Task: estimate the DFT-r2SCAN result for Li4Sr3Si2N6 (C2/m).
Answer: convex hull distance ΔE_hull 0.0 meV/atom, E_coh 4.39 eV/atom and density ρ 3.91 g/cm³

Task: estimate the DFT-r2SCAN result for dicopper tin trisulfide (Cmc2_1) (absolute temperature 300 K).
Answer: phonon thermal conductivity in the a direction inside one 100 nm grain 3.2 W m-1 K-1, lattice thermal conductivity κL of an individual 100 nm crystallite along the b axis 3.0 W m-1 K-1 and c-axis lattice thermal conductivity of a single 100 nm grain 3.5 W m-1 K-1

Q: What does r²SCAN with spin–orbit coupling give for holes in Ag2InBSe4 (I-4) (remark: The undoped crystal's own electrons and holes change the coefficient by 10 μV/K or more up to 10¹⁸ per cm³ at 900 K, and the second set's often at heavier doping and lower temperature too. Those values hang on the gap, and on giving electrons and holes the same relaxation time. r2SCAN usually makes a gap too narrow. HSE06 gives these bands a gap of 1.51 eV)?
A: The Seebeck coefficient at 900 K and a carrier concentration of 1e+18 cm⁻³ is 501 μV/K, the Seebeck coefficient at 900 K and a carrier concentration of 1e+19 cm⁻³ is 569 μV/K, the Seebeck coefficient at 900 K and a carrier concentration of 1e+20 cm⁻³ is 375 μV/K and the Seebeck coefficient at 900 K and a carrier concentration of 1e+21 cm⁻³ is 183 μV/K.

Q: What does r²SCAN+rVV10 and r²SCAN give for ZnAl2Te2Se2 (P1) (remark: signs depend on the cell's orientation)?
A: The e21 component of the piezoelectric stress tensor is -0.02 C/m2, the e22 component of the piezoelectric stress tensor is -0.02 C/m2, the e23 component of the piezoelectric stress tensor is -0.02 C/m2, the e24 component of the piezoelectric stress tensor is 0.02 C/m2, the e25 component of the piezoelectric stress tensor is 0.07 C/m2 and the e26 component of the piezoelectric stress tensor is 0.00 C/m2.

Q: What does r²SCAN with spin–orbit coupling give for electrons in TbMoO4Cl (C2/m)?
A: The Seebeck coefficient at 600 K and a carrier concentration of 1e+18 cm⁻³ is -632 μV/K, the Seebeck coefficient at 600 K and a carrier concentration of 1e+19 cm⁻³ is -434 μV/K, the Seebeck coefficient at 600 K and a carrier concentration of 1e+20 cm⁻³ is -241 μV/K and the Seebeck coefficient at 600 K and a carrier concentration of 1e+21 cm⁻³ is -81 μV/K.

Q: What does r²SCAN+rVV10 give for Ba2Cu2ZrSe5 (C2/m)?
A: The average second-order on-site IFC of Ba atoms is 70 N/m, the average second-order on-site IFC of Cu atoms is 67 N/m, the average second-order on-site IFC of Zr atoms is 102 N/m and the average second-order on-site IFC of Se atoms is 106 N/m.

Task: estimate the r²SCAN with spin–orbit coupling result for ordered AgInTe1.5S0.5 (C2) (remark: The undoped crystal's own electrons and holes change the coefficient by 10 μV/K or more up to 10¹⁸ per cm³ at 600 K and up to 10¹⁹ at 900 K, and the second set's often at heavier doping and lower temperature too. Those values, of which some even have their sign reversed, hang on the gap, and on giving electrons and holes the same relaxation time. r2SCAN usually makes a gap too narrow. HSE06 gives these bands a gap of 0.94 eV).
Answer: undoped Seebeck coefficient along the best-conducting direction at 300 K -464 μV/K, undoped Seebeck coefficient along the best-conducting direction at 600 K -290 μV/K, undoped Seebeck coefficient along the best-conducting direction at 900 K -208 μV/K, thermoelectric power of the undoped crystal along its second-best conducting axis at 300 K -702 μV/K, thermoelectric power of the undoped crystal along its second-best conducting axis at 600 K -347 μV/K and thermoelectric power of the undoped crystal along its second-best conducting axis at 900 K -233 μV/K

Q: What does DFT-r2SCAN give for BaZrV2O8 (P-3m1)?
A: The centre of the most intense infrared absorption band is 732 cm-1, the absolute infrared intensity of the most intense band is 9585 km/mol, the sum of infrared (IR) band intensities is 16199 km/mol and the wavenumber of the highest-lying longitudinal polar phonon is 988 cm-1.